Calculated properties

Task: estimate the LC-ωPBE-D3(BJ)/SMD//B3LYP-D4 result for the aqueous cleavage of the Si-Si bond of SiF3-Si(SiH3)(GeH3)2 (a cluster model of SiGe) by OH⁻ (3 further explicit waters, etchant at 1 mol/L, associative path) (remark: this method missed its lab check).
Answer: free energy of intermediate 1 (adduct) at 25 °C with respect to the separated reactants -68.2 kJ mol⁻¹, ΔG‡ of TS2 (Si–Si scission, 25 °C) measured from the separated reactants -5.6 kJ mol⁻¹, Gibbs free energy of the second intermediate (bond cleaved, new group on the central atom) relative to the separated reactants at 25 °C -12.0 kJ mol⁻¹, Gibbs energy at 25 °C of the third reaction intermediate (bond broken, new group bonded to the center) minus that of the separated reactants -2.7 kJ mol⁻¹, relative Gibbs energy of TS4 (hydrogen transfer, 25 °C, separated reactants taken as zero) -5.9 kJ mol⁻¹ and ΔG(separated reactants → product complex) at 25 °C -150.2 kJ mol⁻¹

Q: What does LAK on r2SCAN geometries give for a Zn atom (neighbours O at 1.97, 2.00 and 2.02 Å; nearest metal Zn at 2.72 Å; 1.91 Å from the defect) with the most spin in its sphere at an O vacancy with one H 2.1 Å away (charge 0; as H on metal; the missing O was bonded to 4 Zn; the metals nearest to the vacant site are Zn at 1.9 Å, Zn at 2.0 Å, Zn at 2.1 Å, Zn at 2.4 Å and Zn at 2.7 Å) in amorphous In-Zn-O with In:Zn = 1:5 (remark: not checked against measurements; a learned potential made the glass; it may ionize in a larger cell; the isotropic part lacks core polarization; this form is never the stable one in HSE06)?
A: The isotropic ⁶⁷Zn hyperfine coupling constant is 319 MHz, the principal value of A(⁶⁷Zn) with the smallest magnitude is 309 MHz, the intermediate-magnitude ⁶⁷Zn A-tensor principal component is 310 MHz and the principal ⁶⁷Zn HFCC (largest in magnitude) is 337 MHz.

Q: What does r2SCAN meta-GGA give for the Be–Mg complex (Be_Si–Mg_Si) in 4H-SiC (energetically preferred configuration in each charge state) (remark: the spin is unsure; not checked against measurements)?
A: The lowest principal elastic dipole moment at charge -1 and EF = Ev (positive sign: defect expands the lattice) is -2.5 eV, the second-largest principal value of the elastic dipole tensor Pij at q = -1 with the Fermi level at the valence band edge (positive sign for expansion) is 8.5 eV and the most positive principal value of the elastic dipole tensor for charge state -1, Fermi level pinned at the VBM (positive for an expansive defect) is 18.4 eV.

Q: What does LDA on r2SCAN+rVV10 geometries give for a shorted capacitor of wurtzite AlN (0001) between Nb(111) electrodes (8 cation planes thick, bcc Nb strained to fit the film, abrupt single-domain model) (remark: the same calculation in HSE06 missed its lab check; an electrode reconstructed)?
A: The n-type Schottky barrier with polarisation pointing away from the interface is 2.12 eV, the Schottky barrier for electrons ΦBn (P toward the contact) is 2.29 eV, the hole SBH at the interface on the tail side of the polarization vector is 2.21 eV and the Schottky barrier for holes ΦBp (P toward the contact) is 2.04 eV.

Task: estimate the r2SCAN+rVV10 result for an individual Pt adatom on the (2×1) reconstruction of Si(100) with all dimer atoms singly H-terminated (remark: the adatom is metastable, as it's lower once it enters or rearranges the surface).
Answer: nearest-neighbour distance to Si at the preferred adsorption site 2.24 angstrom, height h at the preferred adsorption site, above the top atom of the clean surface 0.12 angstrom, q_Bader at the most stable adsorption site -1.26 e and Hirshfeld spin moment (absolute value) of the adsorbed atom at its global-minimum adsorption site 0.00 μB

Q: What does HSE06 hybrid DFT give for the Ga–Na complex (Ga_Mg–Na_Mg) in periclase (MgO) (energetically preferred configuration in each charge state) (remark: not checked against measurements)?
A: The ΔEf (q = 0) at a hydrostatic volume change ΔV/V0 = -1.5% is 53 meV, the ΔEf (q = 0) at a hydrostatic volume change ΔV/V0 = +1.5% is -53 meV, the E_f(ε) − E_f(0) for charge state q = 0, biaxial strain ε = -2% in the (001) plane, most favorable orientation is 87 meV, the E_f(ε) − E_f(0) for charge state q = 0, biaxial strain ε = +2% in the (001) plane, most favorable orientation is -99 meV, the formation energy at -1% strain under [110] uniaxial stress relative to the unstrained crystal, charge state 0, energetically most favourable orientation is 13 meV and the formation energy at +1% strain under [110] uniaxial stress relative to the unstrained crystal, charge state 0, energetically most favourable orientation is -28 meV.

Task: estimate the r2SCAN+rVV10 result for OH adsorbed on hydroxylated tetragonal SrTiO3(001), SrO-ended, with 3.3 OH that bridge two Sr and 3.3 lattice OH per nm² (coverage 0.83 per nm², intact) (remark: the real surface's reconstruction is left out; the surface is metastable, as it has a lower form).
Answer: shortest bond length between an O atom of the adsorbate and an Sr atom of the surface 2.42 angstrom, shortest hydrogen-to-acceptor distance, O-H···O, with the H from the adsorbate 1.98 angstrom and largest change in oxygen-hydrogen bond length on adsorption 0.000 angstrom

Q: What does harmonic transition-state theory on rev-vdW-DF2 give for CH2(a) → CH(a) + H(a) on the Al-terminated (100) face of NiAl (remark: this method missed its lab check on barriers)?
A: The base-10 logarithm of the forward reaction rate constant in s⁻¹ at 200 °C is -2.3, the base-10 logarithm of the forward reaction rate constant in s⁻¹ at 300 °C is 0.5, the base-10 logarithm of the forward reaction rate constant in s⁻¹ at 400 °C is 2.5 and the log10 of the reverse reaction rate per site in s⁻¹ at unit coverages and 300 °C is -0.3.

Q: What does optB88-vdW on rev-vdW-DF2 geometries give for an ordered monolayer of the alcohol C4H10O (R-OH → RO* + H*, R = butyl, H* on a surface anion) on clean wurtzite ZnO(10-10) (remark: not checked against measurements; a small difference, which magnifies errors; at one density or more, protons moved, so the layer isn't quite the equation's product)?
A: The grafting energy per additional molecule between grafting densities of 2.98 and 3.98 nm⁻² (negative = favourable) is -1.9 eV and the grafting energy per additional molecule between grafting densities of 3.98 and 4.47 nm⁻² (negative = favourable) is -1.5 eV.

Task: estimate the r2SCAN meta-GGA result for a Ga atom (neighbours O at 1.84, 1.88, 1.95 and 1.97 Å; H at 1.80 Å; nearest metal Ga at 2.76 Å; 1.8 Å from the defect) at interstitial H (charge -1; as H on metal; nearest metals Ga at 1.8 Å, In at 2.0 Å, In at 2.1 Å, Ga at 3.0 Å and Ga at 3.6 Å) in amorphous In-Ga-O with In:Ga = 1:2 (remark: not checked against measurements; a learned potential made the glass; usually not the lowest form at this charge; without the cell's charged background, about 0.2 eV higher per unit of positive charge; with the core hole its sign may differ).
Answer: initial-state chemical shift of the Ga 1s binding energy from its mean in the defect-free film 0.20 eV and defect-induced initial-state shift in the Ga 1s binding energy of the same atom 0.02 eV

Task: estimate the r2SCAN meta-GGA result for a Zn atom (bonded to 4 O; to 3 O without the defect; 3.70 Å from the defect) at an O vacancy holding one H (charge -1; as H on metal; the missing O was bonded to 2 Ga and 1 Zn; nearest metals Ga at 1.8 Å, Ga at 1.9 Å, Ga at 3.1 Å, Ga at 3.1 Å and Zn at 3.3 Å) in amorphous Ga-Zn oxide (Ga:Zn = 2:1) (remark: such values missed their lab check; a learned potential made the glass; metals trap two of the electrons).
Answer: electric quadrupole interaction constant C_Q(⁶⁷Zn) 8.4 MHz and EFG tensor asymmetry 0.71

Task: estimate the TASK on r2SCAN geometries result for MgZnO2:Ga (Pmc2₁, No. 26) with Ga substituting for 3.12% of the Mg (6.6×10²⁰ cm⁻³) (atomically ordered alloy, neutral dopants on a regular lattice, r2SCAN cell of the dopant-free crystal, SOC off) (remark: not checked against measurements).
Answer: EF − E_CBM of the pure host at equal electron concentration with a homogeneous compensating background charge 0.691 eV

Task: estimate the r2SCAN on HSE06 geometries result for Y on Al's site next to a vacancy of N in wurtzite AlN (P63mc) (charge 0, spin 1/2, about Cs symmetry, nucleus: Al with 3 N at 1.87 to 1.92 Å, 2.93 Å from the atom with the most spin).
Answer: quadrupole coupling constant CQ(²⁷Al) 7.28 MHz and Voronoi spin population of the atom 0.251 electrons

Q: What does r2SCAN+rVV10 give for a loss peak (mostly the O-H stretch of hydrogen-bonded OH bonded to Hf) in the infrared difference spectrum (after less before, reacting groups only, field normal to the surface, 20 cm-1 line width) of the step O-H* + MoO2Cl2 → O-MoO2Cl* + HCl on a-HfO2 surface at a coverage of 6.7 OH/nm² (A_cell = 1.2 nm²) (remark: such values missed their lab check in r2SCAN+rVV10; one small patch, and a learned potential made the glass; the product may have lower forms)?
A: The ν̃_harm is 3644 cm⁻¹.

Q: What does ωB97M-V//ωB97X-D3(BJ) give for gaseous NbF5(thf) (name: pentafluoro(tetrahydrofuran)niobium)?
A: The energy of the optimised cation (weakly bound fragments) relative to the cation at the neutral geometry is -0.98 eV and the change in anion energy upon geometry optimization from the neutral structure is -0.83 eV.

Task: estimate the r2SCAN meta-GGA result for an O atom (bonded to 2 In and 1 Ga; 3.52 Å from the defect) at an O vacancy holding one H (charge -1; as H on metal; the missing O was bonded to 1 In and 2 Ga; nearest metals Ga at 1.8 Å, Ga at 2.0 Å, In at 2.5 Å, Zn at 3.3 Å and Ga at 3.4 Å) in amorphous multicomponent oxide with In, Ga and Zn cations in a mole ratio of 1:4:1 (remark: such values missed their lab check; a learned potential made the glass; it may ionize in a larger cell; metals trap two of the electrons, and in HSE06 such forms are almost never as stable as charge +1).
Answer: C_Q (e²qQ/h) of ¹⁷O 4.95 MHz and EFG tensor asymmetry 0.56

Q: What does HSE06 hybrid DFT give for near-interfacial V_O (F added) in Al2O3/Ge(001) (d = 0.4 Å from interface 1 (upper Ge(001)/a-Al2O3 interface) into amorphous Al2O3) (remark: one site in one model; its depth differs with its charge)?
A: The total spin magnetization in charge state -1 is 0.00 μB, the shortest bond length of the F atom, to Al, charge state -1 is 1.730 angstrom and the IAO charge on the fluorine atom (q = -1) is -0.57 e.

Task: estimate the r2SCAN meta-GGA result for an O atom (bonded to 3 In and 1 Zn; 3.07 Å from the defect) at interstitial H (charge -1; as H on metal; nearest metals Zn at 1.7 Å, In at 1.9 Å, In at 3.1 Å, Zn at 3.2 Å and In at 3.2 Å) in amorphous multicomponent oxide with In, Ga and Zn cations in a mole ratio of 4:1:1 (remark: such values missed their lab check; a learned potential made the glass; usually not the lowest form at this charge).
Answer: C_Q (e²qQ/h) of ¹⁷O -2.86 MHz and EFG tensor asymmetry 0.32

Q: What does HSE06 ΔSCF on r2SCAN geometries give for an In atom (with a share of the trapped electrons; neighbours O at 2.12, 2.17, 2.29 and 2.48 Å; nearest metal Ga at 2.58 Å; 2.09 Å from the defect) at an O vacancy holding one H (charge -1; as H on metal; the missing O was bonded to 1 In and 2 Ga; nearest metals Ga at 1.8 Å, In at 2.1 Å, Ga at 2.1 Å, Ga at 3.4 Å and Ga at 3.6 Å) in amorphous In-Ga oxide (In:Ga = 1:5) (remark: not checked against measurements; a learned potential made the glass; metals trap two of the electrons, and in HSE06 such forms are almost never as stable as charge +1; without the cell's charged background, about 0.2 eV higher per unit of positive charge)?
A: The indium 3d core-level binding energy minus its mean value in the film without defects is -1.00 eV.

Task: estimate the HSE06 hybrid DFT result for an O vacancy near the interface of monoclinic ZrO2(001) on amorphous SiO2 (0.8 Å into the monoclinic ZrO2 from interface 2, at a site bonded to 2 Zr, Fermi level at the VBM of monoclinic ZrO2, against O2 molecules) (remark: one site in one model; not checked against measurements).
Answer: E_f (q = +2) -1.75 eV, E_f (q = +1) 2.03 eV, E_f (q = 0) 6.41 eV and E_f (q = -1) 11.48 eV

Task: estimate the DFT (PBEsol) result for polar orthorhombic (Pca21) Hf0.5Zr0.5O2 with La on 6.25% of the cation sites, Gd on 6.25% of the cation sites and compensating vacancies on 3.12% of the O sites (stress-free, one quasi-random Hf14Zr14La2Gd2O62 cell, single domain, axis 1 the long one and 3 along the polarization as counted from fluorite) (remark: not checked against measurements).
Answer: elastic stiffness coefficient c11 (Voigt notation) 314 GPa, elastic stiffness coefficient c22 (Voigt notation) 351 GPa, elastic stiffness coefficient c33 (Voigt notation) 355 GPa, elastic stiffness coefficient c23 (Voigt notation) 130 GPa, elastic stiffness coefficient c13 (Voigt notation) 116 GPa and elastic stiffness coefficient c12 (Voigt notation) 135 GPa

Q: What does PBEsol ΔSCF on r2SCAN geometries give for the N–vacancy complex (N_As–V_As) in zinc-blende GaAs (charge +3, atom: N with 4 Ga at 1.97 to 2.12 Å, part of the defect) (remark: such values missed their lab check; one k-point can split like atoms by about 0.3 eV)?
A: The N 1s core-level shift with respect to N_As in the 0 charge state is 0.70 eV.

Task: estimate the PBEsol (partly with r2SCAN force constants) + T-matrix and Boltzmann transport result for a Rh-on-Ga substitution (Rh_Ga) in β-Ga2O3 (octahedral Ga site, neutral charge state, defect concentration 1 × 10²⁰ cm⁻³, directionally averaged) (remark: the same calculation in r2SCAN missed its lab check).
Answer: κph at 300 K for a 20 nm phonon-boundary scattering length 5.61 W/(m K), κph at 300 K for a 100 nm phonon-boundary scattering length 9.10 W/(m K) and κph at 300 K for a 1000 nm phonon-boundary scattering length 13.7 W/(m K)

Q: What does PBEsol + non-self-consistent spin-orbit coupling give for a freestanding 0.68-nm-thick (111)-oriented thin film of Pt (Fm-3m, cubic) (3 atomic layers thick, top surface covered by an ordered oxygen overlayer at 7.5 atoms nm⁻², T = 300 K, current ∥ [1-21]) (remark: not checked against measurements)?
A: The ballistic conductance per unit width is 8.89 G₀/nm, the Sharvin conductance per unit cross section GSh/A is 1.02 ×10¹⁵ S/m², the ballistic conductance per unit area relative to bulk is 0.572, the relative conductivity σ/σ_bulk (constant-τ approximation, same τ for both) is 0.439 and the ballistic conductance relative to the clean film along the same crystal direction is 0.652.

Task: estimate the r2SCAN meta-GGA result for Cu substitution for Al at the Al-terminated θ-CuAl2(001) ∥ N-terminated WC-type TaN(0001) CSL interface (Al-site antisite (most open site), one antisite atom every 1.08 nm², 3:15 lattice match of surface cells, rotated 15°, TaN under 0.1% and -3.7% strain) (remark: not checked against measurements; an idealized interface, with no sites tried inside the TaN).
Answer: segregation energy E_seg (zero: solute substituting in bulk CuAl2, negative: bound) -0.45 eV

Q: What does harmonic transition-state theory on rev-vdW-DF2 give for the reaction SiH3Br* → SiH2Br* + H* on Si-terminated HfSi(210) (axes b < c < a) (remark: this method missed its lab check on barriers; it probably has a faster way to split)?
A: The base-10 logarithm of the forward reaction rate constant in s⁻¹ at 200 °C is 10.0, the base-10 logarithm of the forward reaction rate constant in s⁻¹ at 300 °C is 10.6, the base-10 logarithm of the forward reaction rate constant in s⁻¹ at 400 °C is 11.0, the log10 of the reverse reaction rate per site in s⁻¹ at unit coverages and 300 °C is 10.3 and the log10 of the reactive sticking coefficient at 300 °C is 0.0.

Q: What does r2SCAN meta-GGA give for a Zn atom (bonded to 4 O; 3.60 Å from the defect) at interstitial H (charge -1; as H on metal; nearest metals Ga at 1.5 Å, Zn at 2.2 Å, Ga at 2.7 Å, Ga at 3.0 Å and Ga at 3.3 Å) in amorphous Ga-Zn oxide (Ga:Zn = 5:1) (remark: such values missed their lab check; a learned potential made the glass; usually not the lowest form at this charge; includes a lasting rearrangement of the glass)?
A: The electric quadrupole interaction constant C_Q(⁶⁷Zn) is -10.9 MHz and the EFG tensor asymmetry is 0.73.

Task: estimate the r2SCAN ΔSCF result for the Al–N complex (Al_Y–N_O) in bixbyite Y2O3 (charge -1, on the Y site with 6 O at 2.25 to 2.33 Å, atom: Y with 5 O at 2.16 to 2.44 Å and 1 N at 2.38 Å, 2.4 Å from the defect) (remark: such values missed their lab check, which had only other elements).
Answer: ΔEB(Y 3d) relative to the same site in the perfect lattice -0.75 eV, Y 3d BE shift referenced to the mean over Y sites in the pristine host -0.77 eV, initial-state component of the yttrium 3d XPS chemical shift, referenced to the same crystallographic site in the defect-free host -0.60 eV and final-state term of the Y 3d CLS (referenced to the equivalent site in the defect-free bulk) -0.15 eV

Q: What does r2SCAN+rVV10 give for planar-constrained hexagonal h-AlN with 16.7% of the cations replaced by Ca and 16.7% by Hf (epitaxial constraint: wurtzite-phase (0001), biaxial strain -1%, single quasirandom configuration, Al32Ca8Hf8N48) (remark: not checked against measurements)?
A: The lattice parameter a is 3.265 angstrom and the c-axis lattice constant is 4.713 angstrom.

Task: estimate the HISS + transition-state theory with a kT/h prefactor result for a near-interface Si dangling bond with three Si back-bonds at Al2O3/Si(001) (0.5 Å into the Si from interface 2, the lower (001) face of Si against Al2O3, total charge 0, reaction: Si-H + H2O → Si-OH + H2) (remark: one path at one site in one model; the reactants have a lower arrangement; not checked against measurements).
Answer: log10(kf/s⁻¹) with zero-point energy correction at 125 °C -11.3 and log10(kf/s⁻¹) with zero-point energy correction at 400 °C -1.2

Task: estimate the ωB97M-V/SMD//B3LYP-D4 result for the aqueous-phase reaction of OH⁻/N(CH3)4⁺ with the low-k OSG model cluster Si(OSiH3)(OH)2–CH3 that breaks the Si–C bond (explicit solvation by 3 extra waters, 1 molar etchant in preassociated form, associative channel) (remark: this method missed its lab check; B3LYP-D4 and ωB97M-V disagree, so the saddle may be misplaced).
Answer: Gibbs free energy barrier at 25 °C (largest rise from the reactants or any preceding minimum) 131.2 kJ mol⁻¹ and log10 of the Eyring rate constant per bond (s⁻¹) at 25 °C and 1 M preassociated etchant -10.2

Q: What does r2SCAN meta-GGA give for NbN (Fm-3m, cubic) ([100] tensile test under a steady hydrostatic tensile preload of 2 GPa, otherwise free to deform, stress and strain zeroed after preloading) (remark: in r2SCAN the structure is unstable, or nearly so, even before it's strained)?
A: The d(Nb–N) of the most stretched bond at tensile strain ε = 0% is 2.210 angstrom, the d(Nb–N) of the most stretched bond at tensile strain ε = 1% is 2.232 angstrom, the d(Nb–N) of the most stretched bond at tensile strain ε = 2.5% is 2.265 angstrom, the d(Nb–N) of the most stretched bond at tensile strain ε = 5% is 2.321 angstrom, the d(Nb–N) of the most stretched bond at tensile strain ε = 7.5% is 2.376 angstrom and the d(Nb–N) of the most stretched bond at tensile strain ε = 10% is 2.431 angstrom.